{"compound": "IrCo₃Si₂", "space_group": "Pmc2₁", "method": "DFT (r2SCAN)", "N(EF) with SOC [per eV per atom]": 0.49, "cohesive energy including spin-orbit coupling [eV/atom]": 5.29}
{"compound": "K₃TcO₂C₄N₄", "space_group": "P-1", "method": "r2SCAN shifted to the HSE06 gap", "principal refractive index at 589 nm (axis inclined 54° to c)": 1.65, "refractive index at 589 nm in a direction 29° from the b axis": 1.70, "RI at 589 nm (vibration direction 26° from a)": 1.89}
{"compound": "312 MAX phase SnTi₃C₂", "method": "DFT (r2SCAN)", "main component Vzz of the EFG tensor at Sn [×10²¹ V/m²]": -29.1, "Sn quadrupolar asymmetry parameter ηQ": 0.00, "main component Vzz of the EFG tensor at C [×10²¹ V/m²]": 0.40, "C quadrupolar asymmetry parameter ηQ": 0.00}
{"compound": "CuSnAs", "space_group": "P3m1", "method": "DFT (r2SCAN)", "main component Vzz of the EFG tensor at As [×10²¹ V/m²]": 7.92, "As quadrupolar asymmetry parameter ηQ": 0.00, "magnitude of e²qQ/h at the As site [MHz]": 59.5, "highest NQR transition frequency for As [MHz]": 29.8}
{"compound": "EuYbSn", "space_group": "P63/mmc", "method": "DFT (r2SCAN)", "average Bader volume per Eu atom [Å^3]": 24.0, "average Bader volume per Yb atom [Å^3]": 20.2, "average Bader volume per Sn atom [Å^3]": 46.2}
{"compound": "Al₂IrLa", "space_group": "R-3m", "method": "DFT (r2SCAN)", "resistivity × MFP, worst axis [×10⁻¹⁶ Ω m²]": 25.1}
{"compound": "BiY₃Pb₄O₁₄", "space_group": "R-3m", "method": "DFT (r2SCAN)", "Bader partial charge averaged over Pb sites [e]": 2.14, "Bader partial charge averaged over Y sites [e]": 2.30, "Bader partial charge averaged over Bi sites [e]": 2.00, "Bader partial charge averaged over O sites [e]": -1.25}
{"compound": "NiCoCaAs₂", "space_group": "I-4m2", "method": "DFT (r2SCAN)", "ε″ (interband, 0.5 eV)": 34, "ε″ (interband, 0.75 eV)": 32, "ε″ (interband, 1 eV)": 28, "ε″ (interband, 1.25 eV)": 23, "ε″ (interband, 1.5 eV)": 20, "ε″ (interband, 2 eV)": 14}
{"compound": "RbAgS₂O₈", "space_group": "P-1", "method": "DFT (r2SCAN)", "minimum sulfur–oxygen bond distance d_min [Å]": 1.44, "minimum silver–oxygen bond distance d_min [Å]": 2.02, "minimum rubidium–oxygen bond distance d_min [Å]": 3.00}
{"compound": "YRhAl4", "space_group": "Cmcm", "method": "DFT (r2SCAN)", "bulk modulus K [GPa]": 100}
{"compound": "TaCr₂MnO₈", "space_group": "Cmmm", "method": "r2SCAN+U", "minimum chromium–oxygen bond distance d_min [Å]": 1.91, "minimum manganese–oxygen bond distance d_min [Å]": 1.91, "minimum tantalum–oxygen bond distance d_min [Å]": 1.97}
{"compound": "ZnTi₄SiN₂", "space_group": "P-6m2", "method": "DFT (r2SCAN)", "PDOS(EF) of titanium 3d orbitals per eV per atom of Ti": 0.86, "PDOS(EF) of zinc 3d orbitals per eV per atom of Zn": 0.030, "PDOS(EF) of silicon 3p orbitals per eV per atom of Si": 0.27, "PDOS(EF) of nitrogen 2p orbitals per eV per atom of N": 0.066}